{"formula": "ordered Cd0.5Zn0.5O", "sg": "Pmc2_1", "xc": "DFT-PBEsol", "unit-cell parameter a [Å]": 3.380, "b [Å]": 5.990, "unit-cell parameter c [Å]": 5.491, "calculated density [g/cm³]": 6.267, "average nearest-neighbour interatomic distance [Å]": 2.025, "minimum first-shell coordination distance d_min of Cd [Å]": 2.183}
{"formula": "TiTaSi4", "sg": "F222", "case": "-1% biaxial strain in the (010) plane", "xc": "DFT-r2SCAN", "unit-cell parameter a [Å]": 4.739, "b [Å]": 8.324, "unit-cell parameter c [Å]": 8.502, "calculated density [g/cm³]": 6.755, "average nearest-neighbour interatomic distance [Å]": 2.512, "minimum first-shell coordination distance d_min of Si [Å]": 2.490}
{"formula": "ordered BaHf0.5Ti0.5Se3", "sg": "P-3m1", "xc": "DFT-PBEsol", "unit-cell parameter a [Å]": 7.016, "unit-cell parameter c [Å]": 6.090, "calculated density [g/cm³]": 6.235, "average nearest-neighbour interatomic distance [Å]": 2.760, "minimum first-shell coordination distance d_min of Ba [Å]": 3.509, "maximum first-shell bond length around barium [Å]": 3.689}
{"formula": "ordered Ba0.5Sr0.5RuO3", "sg": "Fm-3m", "case": "-0.5% biaxial strain parallel to (111)", "xc": "DFT-PBEsol", "unit-cell parameter a [Å]": 7.884, "calculated density [g/cm³]": 7.090, "average nearest-neighbour interatomic distance [Å]": 2.132, "minimum first-shell coordination distance d_min of O [Å]": 1.971, "maximum first-shell bond length around oxygen [Å]": 1.971, "strain along the (111) plane normal [%]": 0.440}
{"formula": "Be9Hf6Ni8Ga6", "sg": "Fm-3m", "xc": "DFT-PBE", "unit-cell parameter a [Å]": 11.35}
{"formula": "VMoN2", "sg": "P4/mmm", "xc": "DFT-PBEsol", "unit-cell parameter a [Å]": 2.974, "unit-cell parameter c [Å]": 4.189, "calculated density [g/cm³]": 7.839, "average nearest-neighbour interatomic distance [Å]": 2.094, "minimum first-shell coordination distance d_min of Mo [Å]": 2.094, "maximum first-shell bond length around molybdenum [Å]": 2.103}
{"formula": "Sc2TaVAl2As2", "sg": "Pm", "xc": "DFT-PBEsol", "unit-cell parameter a [Å]": 5.220, "b [Å]": 3.759, "unit-cell parameter c [Å]": 6.796, "calculated density [g/cm³]": 6.545, "average nearest-neighbour interatomic distance [Å]": 2.583, "lattice parameter β (conventional cell) [degrees]": 90.39}
{"formula": "ordered TaAs0.5P0.5", "sg": "Imm2", "case": "-0.75% biaxial strain parallel to (001)", "xc": "DFT-PBE", "unit-cell parameter a [Å]": 3.353, "b [Å]": 3.395, "unit-cell parameter c [Å]": 11.68, "calculated density [g/cm³]": 11.68, "average nearest-neighbour interatomic distance [Å]": 2.553, "minimum first-shell coordination distance d_min of As [Å]": 2.602}
{"formula": "Mg2CdZn3Se6", "sg": "P3m1", "case": "+0.5% biaxial strain parallel to (11-20)", "xc": "DFT-PBEsol", "unit-cell parameter a [Å]": 4.104, "unit-cell parameter c [Å]": 20.36, "calculated density [g/cm³]": 4.669, "average nearest-neighbour interatomic distance [Å]": 2.489, "minimum first-shell coordination distance d_min of Zn [Å]": 2.443, "maximum first-shell bond length around zinc [Å]": 2.491}
{"formula": "In4NPAs2", "sg": "R3m", "xc": "DFT-PBE", "unit-cell parameter a [Å]": 4.136, "unit-cell parameter c [Å]": 40.89, "calculated density [g/cm³]": 5.380, "average nearest-neighbour interatomic distance [Å]": 2.467, "minimum first-shell coordination distance d_min of N [Å]": 2.180, "maximum first-shell bond length around nitrogen [Å]": 2.446}
{"formula": "EuIr9P5", "sg": "P63/mmc", "xc": "PBE+U", "unit-cell parameter a [Å]": 6.821, "unit-cell parameter c [Å]": 12.36}
{"formula": "Zr2TiNiSi4", "sg": "Pm", "case": "-3% uniaxial strain along [010]", "xc": "DFT-PBE", "unit-cell parameter a [Å]": 5.237, "b [Å]": 3.645, "unit-cell parameter c [Å]": 6.528, "calculated density [g/cm³]": 5.378, "average nearest-neighbour interatomic distance [Å]": 2.492, "minimum first-shell coordination distance d_min of Zr [Å]": 2.675}
{"formula": "Ba2HgZnO4", "sg": "P2", "case": "+4.5% biaxial strain in the (100) plane", "xc": "DFT-PBE", "unit-cell parameter a [Å]": 6.931, "b [Å]": 6.309, "unit-cell parameter c [Å]": 10.95, "calculated density [g/cm³]": 6.293, "average nearest-neighbour interatomic distance [Å]": 2.184, "minimum first-shell coordination distance d_min of Ba [Å]": 2.626}
{"formula": "CaNiBO4", "sg": "Ccc2", "xc": "PBE+U", "unit-cell parameter a [Å]": 8.523, "b [Å]": 15.46, "unit-cell parameter c [Å]": 5.814}
{"formula": "hcp Fe", "sg": "P63/mmc", "case": "+1.5% uniaxial strain along [11-20]", "experimental value": "unstrained Fe (Im-3m): density = 7.9 g/cm³ (99.95% pure)", "xc": "DFT-PBE", "remark": "doubtful", "unit-cell parameter a [Å]": 2.460, "unit-cell parameter c [Å]": 3.875, "calculated density [g/cm³]": 9.047, "average nearest-neighbour interatomic distance [Å]": 2.403, "minimum first-shell coordination distance d_min of Fe [Å]": 2.403, "maximum first-shell bond length around iron [Å]": 2.495}
{"formula": "ordered ZnTe0.5S0.25Se0.25", "sg": "Amm2", "case": "at a pressure of 4 GPa", "xc": "DFT-PBEsol", "unit-cell parameter a [Å]": 4.021, "b [Å]": 8.046, "unit-cell parameter c [Å]": 11.29, "calculated density [g/cm³]": 5.708, "average nearest-neighbour interatomic distance [Å]": 2.396, "minimum first-shell coordination distance d_min of Te [Å]": 2.534}
{"formula": "Fe2OSe", "sg": "Cmmm", "case": "+2% biaxial strain parallel to (001)", "xc": "DFT-PBEsol", "unit-cell parameter a [Å]": 5.532, "b [Å]": 5.548, "unit-cell parameter c [Å]": 3.448, "calculated density [g/cm³]": 6.485, "average nearest-neighbour interatomic distance [Å]": 2.121, "minimum first-shell coordination distance d_min of Fe [Å]": 1.959}
{"formula": "KLaAu4O8", "sg": "I-4", "case": "+1% biaxial strain parallel to (001)", "xc": "DFT-PBEsol", "unit-cell parameter a [Å]": 6.272, "unit-cell parameter c [Å]": 10.10, "calculated density [g/cm³]": 9.143, "average nearest-neighbour interatomic distance [Å]": 2.093, "minimum first-shell coordination distance d_min of O [Å]": 2.002, "maximum first-shell bond length around oxygen [Å]": 2.013}
{"formula": "HfZr3N4", "sg": "P-3m1", "case": "at 12 GPa", "xc": "DFT-PBEsol", "unit-cell parameter a [Å]": 3.109, "unit-cell parameter c [Å]": 21.43, "calculated density [g/cm³]": 9.405, "average nearest-neighbour interatomic distance [Å]": 2.235, "minimum first-shell coordination distance d_min of Hf [Å]": 2.223, "maximum first-shell bond length around hafnium [Å]": 2.224}
{"formula": "Ag2ZnMn3O8", "sg": "R-3m", "xc": "PBE+U", "unit-cell parameter a [Å]": 6.042, "unit-cell parameter c [Å]": 15.74}
{"formula": "Sn2MgO3", "sg": "P4/nmm", "case": "-1.5% biaxial strain parallel to (001)", "xc": "rev-vdW-DF2", "unit-cell parameter a [Å]": 3.857, "unit-cell parameter c [Å]": 13.99, "calculated density [g/cm³]": 4.942, "average nearest-neighbour interatomic distance [Å]": 2.148, "minimum first-shell coordination distance d_min of Mg [Å]": 1.943, "maximum first-shell bond length around magnesium [Å]": 1.943}
{"formula": "Cd2BiTaO6", "sg": "R-3", "xc": "DFT-PBE", "unit-cell parameter a [Å]": 5.821, "unit-cell parameter c [Å]": 14.53, "calculated density [g/cm³]": 8.308, "average nearest-neighbour interatomic distance [Å]": 2.095, "minimum first-shell coordination distance d_min of Bi [Å]": 2.383, "maximum first-shell bond length around bismuth [Å]": 2.383}
{"formula": "MnAsO4F", "sg": "Pnma", "xc": "PBE+U", "unit-cell parameter a [Å]": 7.474, "b [Å]": 6.369, "unit-cell parameter c [Å]": 7.682}
{"formula": "ordered In0.75Ga0.25Se", "sg": "P3m1", "case": "[11-20] axis strained uniaxially by +1%", "xc": "PBE+D3(BJ)", "unit-cell parameter a [Å]": 3.956, "unit-cell parameter c [Å]": 16.52, "calculated density [g/cm³]": 5.382, "average nearest-neighbour interatomic distance [Å]": 2.612, "minimum first-shell coordination distance d_min of Ga [Å]": 2.536, "maximum first-shell bond length around gallium [Å]": 2.619}